Ba4CaO5 (I4/m) by SCAN+rVV10 (remark: doubtful) → mean electron effective mass 0.55 m_e
monoclinic MgPb$_3$S$_4$ (#12), -1% biaxial strain in the (001) plane by AK13 (remark: doubtful) → mean electron effective mass 0.38 m_e
Mg2ZrSnO6 (R3) by hybrid DFT (HSE06) → mean electron effective mass 0.46 m_e
α-UH2O4, +3% isotropic strain within the (100) plane by hybrid DFT (HSE06) → mean electron effective mass 4.22 m_e
rhombohedral K$_5$AuAs$_2$ (#166) by DFT (r2SCAN) → mean electron effective mass 0.25 m_e
K4OBr2 (I4/mmm), +2% uniaxial strain along [110] by DFT (PBEsol) → mean electron effective mass 0.38 m_e
orthorhombic BaSrRhH$_5$ (#44), -2.4% uniaxial strain along [100] by vdW-DF-cx → mean electron effective mass 0.64 m_e
C12H8AuN5O3 (C2), -1.5% biaxial strain in the (001) plane by rVV10 → mean electron effective mass 2.06 m_e
chalcopyrite cadmium tin diphosphide (#122), +2% biaxial strain in the (100) plane, other dimensions held by DFT (PBEsol) (remark: doubtful: the gap is so narrow that the bands may be inverted) → mean electron effective mass 0.02 m_e; vs experiment: unstrained CdSnP2 (chalcopyrite, I-42d): electron mass 0.036 m_e (300 K)
BAs (P42/mnm), on the lattice of BP by DFT (r2SCAN) → mean electron effective mass 0.32 m_e
palmierite-type strontium orthovanadate, -1.5% biaxial strain in the (0001) plane by r2SCAN-L → mean electron effective mass 2.21 m_e
LiCu2TaSeS3 (Ima2) by DFT (PBEsol) → mean electron effective mass 1.02 m_e
Ag3AsS4 (Pmn21), +1% biaxial strain in the (100) plane by DFT (PBEsol) (remark: doubtful: the gap is so narrow that the bands may be inverted) → mean electron effective mass 0.08 m_e
monoclinic Fr$_3$YLu$_2$S$_6$ (#12), at 2 GPa by DFT (r2SCAN) (remark: doubtful) → mean electron effective mass 0.43 m_e
cubic YRhZn$_4$ (#216) by DFT (PBEsol) → mean electron effective mass 0.81 m_e
tetragonal Pb$_5$S$_2$SeTe$_2$ (#107), +2.4% biaxial strain in the (110) plane, other dimensions held by DFT (PBEsol) → mean electron effective mass 0.97 m_e
tetragonal Zr$_3$TiO$_8$ (#121) by HLE17 → mean electron effective mass 3.36 m_e
rhombohedral Al$_5$CuSe$_6$S$_2$ (#160) by DFT (PBEsol) → mean electron effective mass 0.18 m_e
Sr3Y2Cu2O5Se2 (I4/mmm), on the lattice of Sr3Sc2Cu2O5Se2 by DFT (r2SCAN) → mean electron effective mass 0.30 m_e
hexagonal RbZnP (#187) by r2SCAN+D3(BJ)+SOC → mean electron effective mass 0.19 m_e
K2Al2S3Te (C2) by N12-SX → mean electron effective mass 0.31 m_e
tetragonal potassium metaniobate, -2% biaxial strain in the (110) plane by hybrid DFT (HSE06) → mean electron effective mass 0.42 m_e
monoclinic SnSi$_4$O$_9$ (#5) by hybrid DFT (HSE06) (remark: doubtful) → mean electron effective mass 1.40 m_e
monoclinic Cu$_2$ZnSiTe$_3$S (#7) by DFT (r2SCAN) → mean electron effective mass 0.15 m_e